AlCTi₂ in #194, Pt_C; r2SCAN; local magnetic moment on Pt: 0 μ_B; relaxation volume ΔV_rel: 12.1 Å3; shortest Pt-C interatomic distance: 2.41 angstrom; shortest Pt-Ti interatomic distance: 2.43 angstrom